With MACE-MPA-0 (machine-learned potential), we obtain for a substitutional phosphorus impurity at the nitrogen site (PN) in NTi (1 in 16) an energy of substitution of 2.61 eV. With r2SCAN+D3(BJ), we obtain for a substitutional tellurium impurity at the iodine site (TeI) (site 2 of 2) in β-BiI (C2/m, no. 12) (1 in 12) an energy of substitution of 1.20 eV. With PBE, we obtain for a substitutional iodine impurity at the tellurium site (ITe) (site 3 of 6) in a sheet of Bi3SbTe6 (1 in 12) an energy of substitution of 0.18 eV. Calculations on substitutional indium (InGe) in Ge (1 in 32) with revPBE (remark: doubtful: it includes the strain energy of another functional's geometry) yield an energy of substitution of 0.67 eV. Calculations on C substituting for N (site 1 of 4) in Sc5InN6 (Cmmm) (1 in 12) with PBE yield an energy of substitution of 3.41 eV. Calculations on a substitutional antimony impurity at the silicon site (SbSi) (site 6 of 9) in ordered Ge0.25Si0.75 (Cm, no. 8) (1 in 18) with r²SCAN (remark: doubtful: it includes the strain energy of another functional's geometry) yield an energy of substitution of 1.11 eV. With r²SCAN, we obtain for a substitutional oxygen impurity at the sulfur site (OS) in SSiTh (I4/mmm, no. 139) (1 in 10) (remark: doubtful) an energy of substitution of -0.85 eV. Calculations on a substitutional platinum impurity at the copper site (PtCu) in ordered Sr0.5Ca0.5CuSb (P-3m1, no. 164) (1 in 8) with PBE yield an energy of substitution of -0.83 eV. With PET-OMat-S (machine-learned potential), we obtain for a substitutional selenium impurity at the nitrogen site (SeN) (6-fold site) in LaN2OTa (Fmmm, no. 69) (1 in 12) an energy of substitution of 2.37 eV. Calculations on a substitutional arsenic impurity at the carbon site (AsC) in wurtzite CSi (under +1.5% of biaxial strain in the (0001) plane, 1 in 18) with r²SCAN (remark: doubtful: it includes the strain energy of another functional's geometry) yield an energy of substitution of 4.37 eV. With MACE-MPA-0 (machine-learned potential), we obtain for a substitutional silicon impurity at the nitrogen site (SiN) (site 2 of 3) in N5Sc4Y (R-3m, no. 166) (1 in 15) an energy of substitution of 5.11 eV. Calculations on Ge substituting for Bi in Au2Bi (Fd-3m) (1 in 8) with PET-MAD-S 1.6 (machine-learned potential) yield an energy of substitution of 0.88 eV. Calculations on Ga substituting for Si in α-MoSi2 (I4/mmm) (1 in 18) with PBE yield an energy of substitution of 0.67 eV. Calculations on a substitutional carbon impurity at the germanium site (CGe) (site 3 of 3) in ordered Ge0.375Si0.625 (R3m, no. 160) (1 in 12) with PET-MAD-S 1.6 (machine-learned potential) yield an energy of substitution of 1.74 eV. With PBE, we obtain for a substitutional iron impurity at the aluminum site (FeAl) in Al2CaSi2 (P-3m1, no. 164) (1 in 12) an energy of substitution of 0.79 eV. Calculations on a substitutional selenium impurity at the iodine site (SeI) in IO2SbTh2 (P4mm, no. 99) (1 in 4) with PBEsol (remark: doubtful) yield an energy of substitution of -0.37 eV. Calculations on a substitutional phosphorus impurity at the carbon site (PC) in CNTaW (Pmm2, no. 25) (1 in 8) with MACE-MPA-0 (machine-learned potential) yield an energy of substitution of 0.58 eV. Calculations on Zn substituting for Sc in Sc (Fm-3m) (1 in 27) with PBEsol yield an energy of substitution of -0.13 eV. Calculations on Cu substituting for Sn in Sn3PbSe4 (Pm-3m) (1 in 12) with PET-OMat-S (machine-learned potential) yield an energy of substitution of 1.41 eV. With PET-OMAD-S (machine-learned potential), we obtain for In substituting for Mg (next to 3 Ge and 9 Mg) in Mg5Ge (R32) (1 in 20) an energy of substitution of -0.15 eV. With r2SCAN+D3(BJ), we obtain for a substitutional tin impurity at the phosphorus site (SnP) in O4PSb (P21/m, no. 11) (1 in 4) (remark: doubtful: it includes the strain energy of another functional's geometry) an energy of substitution of 5.18 eV. Calculations on a substitutional lithium impurity at the zinc site (LiZn) in Ni2O4Zn (I41/a, no. 88) (1 in 4) with PBEsol yield an energy of substitution of -0.87 eV. Calculations on a substitutional lead impurity at the indium site (PbIn) in GaInMgO4 (R3m, no. 160) (1 in 4) with PET-OMat-S+D3(BJ) (machine-learned potential) yield an energy of substitution of 2.24 eV. With rev-vdW-DF2, we obtain for a substitutional phosphorus impurity at the selenium site (PSe) in SSeW (P-3m1, no. 164) (1 in 8) an energy of substitution of 1.10 eV. With PBE+D3(BJ), we obtain for a substitutional cadmium impurity at the aluminum site (CdAl) (site 5 of 6) in ordered AlAs0.5P0.5 (P3m1, no. 156) (1 in 18) (remark: doubtful: it includes the strain energy of another functional's geometry) an energy of substitution of 1.69 eV. Calculations on a substitutional ruthenium impurity at the palladium site (RuPd) (next to 12 Pd) in Pd2Pt (P-3m1, no. 164) (1 in 16) with PET-OMat-S (machine-learned potential) yield an energy of substitution of 0.46 eV. With MACE-MPA-0 (machine-learned potential), we obtain for a substitutional gallium impurity at the tungsten site (GaW) in Se3TaTeW (P3m1, no. 156) (1 in 4) (remark: doubtful: it includes the strain energy of another functional's geometry) an energy of substitution of 1.64 eV. Calculations on B substituting for Si (site 2 of 2) in GeSi5N8 (I-4) (1 in 20) with r²SCAN (remark: doubtful: it includes the strain energy of another functional's geometry) yield an energy of substitution of 3.32 eV. Calculations on a substitutional arsenic impurity at the sulfur site (AsS) (site 1 of 4) in Cd3S4Se2Zn3 (P3m1, no. 156) (1 in 12) with PBE yield an energy of substitution of 2.32 eV. Calculations on a substitutional lithium impurity at the tin site (LiSn) in IScSe2Sn (I-4m2, no. 119) (1 in 5) with PBE (remark: doubtful) yield an energy of substitution of -1.22 eV. Calculations on a substitutional nitrogen impurity at the oxygen site (NO) in cubic CeO2 (1 in 16) with PBE yield an energy of substitution of 5.43 eV. With PW91, we obtain for a substitutional indium impurity at the silicon site (InSi) (site 1 of 2) in ordered Ta0.5Nb0.5SiC2 (P3m1, no. 156) (1 in 8) (remark: doubtful: it includes the strain energy of another functional's geometry) an energy of substitution of 1.80 eV.